r2SCAN run on orthorhombic HfNi2B4 (Immm) finished: shear elastic modulus = 149 GPa, modulus of elasticity = 372 GPa, Poisson ratio = 0.25, density = 9.03 g/cm^3, bulk modulus −V(∂P/∂V) = 248 GPa, universal anisotropy index A^U = 0.33
r2SCAN run on thortveitite-type Mg2P2O7 finished: shear elastic modulus = 70.3 GPa, modulus of elasticity = 179 GPa, Poisson ratio = 0.27, density = 3.15 g/cm^3, bulk modulus −V(∂P/∂V) = 128 GPa, universal anisotropy index A^U = 0.74; vs experiment: Mg2P2O7 (monoclinic, P21/c): density 3.06 g/cm³
r2SCAN run on orthorhombic TiCo3Zn2 (Cmmm) finished: shear elastic modulus = 90.7 GPa, modulus of elasticity = 226 GPa, Poisson ratio = 0.24, density = 8.09 g/cm^3, bulk modulus −V(∂P/∂V) = 147 GPa, universal anisotropy index A^U = 0.71
r2SCAN run on tetragonal Ti2Fe2CoIrGa2 (P-4m2) finished: shear elastic modulus = 128 GPa, modulus of elasticity = 317 GPa, Poisson ratio = 0.23, density = 9.85 g/cm^3, bulk modulus −V(∂P/∂V) = 197 GPa, universal anisotropy index A^U = 0.08
r2SCAN run on hexagonal Hf3Rh2PdAl3 (P-62m) finished: shear elastic modulus = 51.2 GPa, modulus of elasticity = 139 GPa, Poisson ratio = 0.36, density = 10.1 g/cm^3, bulk modulus −V(∂P/∂V) = 161 GPa, universal anisotropy index A^U = 4.9
r2SCAN run on tetragonal Mn2Ga3 (P4/m) finished: shear elastic modulus = 57.7 GPa, modulus of elasticity = 143 GPa, Poisson ratio = 0.24, density = 7.35 g/cm^3, bulk modulus −V(∂P/∂V) = 89.8 GPa, universal anisotropy index A^U = 0.16
r2SCAN run on trigonal CaMg2P2 (P-3m1) finished: shear elastic modulus = 45.9 GPa, modulus of elasticity = 110 GPa, Poisson ratio = 0.20, density = 2.32 g/cm^3, bulk modulus −V(∂P/∂V) = 61.0 GPa, universal anisotropy index A^U = 0.05
r²SCAN+U run on ErNiO3 perovskite (P21/c) finished: shear elastic modulus = 92.0 GPa, modulus of elasticity = 239 GPa, Poisson ratio = 0.30, density = 8.77 g/cm^3, bulk modulus −V(∂P/∂V) = 200 GPa, universal anisotropy index A^U = 0.19
r2SCAN run on ScRhSi (P-62m) finished: shear elastic modulus = 88.9 GPa, modulus of elasticity = 226 GPa, Poisson ratio = 0.27, density = 6.21 g/cm^3, bulk modulus −V(∂P/∂V) = 162 GPa, universal anisotropy index A^U = 0.23
r2SCAN run on cubic LiRhO2 (Fd-3m) finished: shear elastic modulus = 51.2 GPa, modulus of elasticity = 136 GPa, Poisson ratio = 0.33, density = 6.18 g/cm^3, bulk modulus −V(∂P/∂V) = 133 GPa, universal anisotropy index A^U = 0.80
r²SCAN+rVV10 run on triclinic C10H15Br2N3Zn (P-1) finished: shear elastic modulus = 3.8 GPa, modulus of elasticity = 10.3 GPa, Poisson ratio = 0.34, density = 2.04 g/cm^3, bulk modulus −V(∂P/∂V) = 10.5 GPa, universal anisotropy index A^U = 2.1
r2SCAN run on tetragonal CaY2Au2 (P4/mbm) finished: shear elastic modulus = 10.9 GPa, modulus of elasticity = 31.1 GPa, Poisson ratio = 0.42, density = 7.87 g/cm^3, bulk modulus −V(∂P/∂V) = 68.5 GPa, universal anisotropy index A^U = 4.6
r2SCAN run on orthorhombic Pt5Ag (Cmmm) finished: shear elastic modulus = 66.3 GPa, modulus of elasticity = 182 GPa, Poisson ratio = 0.37, density = 19.3 g/cm^3, bulk modulus −V(∂P/∂V) = 237 GPa, universal anisotropy index A^U = 0.49
r²SCAN+U run on rhombohedral FeVF6 (R-3) finished: shear elastic modulus = 38.4 GPa, modulus of elasticity = 80.8 GPa, Poisson ratio = 0.05, density = 3.66 g/cm^3, bulk modulus −V(∂P/∂V) = 24.4 GPa, universal anisotropy index A^U = 3.6
r2SCAN run on tetragonal ordered Hf0.5Ti0.5Ir3 (P4/mmm) finished: shear elastic modulus = 174 GPa, modulus of elasticity = 440 GPa, Poisson ratio = 0.26, density = 19.3 g/cm^3, bulk modulus −V(∂P/∂V) = 309 GPa, universal anisotropy index A^U = 0.62
r2SCAN run on PdAs4 (P21/c) finished: shear elastic modulus = 33.2 GPa, modulus of elasticity = 87.4 GPa, Poisson ratio = 0.32, density = 6.63 g/cm^3, bulk modulus −V(∂P/∂V) = 77.6 GPa, universal anisotropy index A^U = 0.48